formula, space group, system, theory, remark, result
orthorhombic AgCuNi₁₂Rh₂, "Cmmm, orthorhombic", -, DFT (r2SCAN), -, E_f 0.08 eV/atom
triclinic Zn₃Mg₃S₅Se, "P1, triclinic", -, DFT-PBEsol, -, average electron effective mass 0.20 m_0
tetragonal V₂TiGe₂, "P4/mbm, tetragonal", -, DFT-PBEsol, -, calculated VBM–CBM gap 0.00 eV
orthorhombic Ca₂Cs₄Cl₄IBr₃, "Amm2, orthorhombic", [010] axis strained uniaxially by -1%, DFT (LDA), -, average electron effective mass 0.35 m_0
tetragonal zinc metaborate, "I4/m, tetragonal", -, DFT (r2SCAN), -, average volume per atom 9.5 Å³ per atom
AuZn5Ga4, R-3m, -, SG4, -, N(E) within ~0.2 eV of EF 0.300 states/eV per atom
tetragonal AuCs₅O₂Se, "P4/mmm, tetragonal", cell parameters taken from Cs₅AuO₂Te, DFT (r2SCAN), -, optical reflectance for 589 nm light 12.08 %; optical constant n at 589 nm 2.064; 589 nm extinction coefficient 0.042; optical constant n at 193 nm 1.384; 193 nm extinction coefficient 0.842
orthorhombic C₁₀H₆As₄Te₄, "Fmmm, orthorhombic", -, rVV10, without LO-TO splitting, highest optical phonon frequency at Γ 3067 cm-1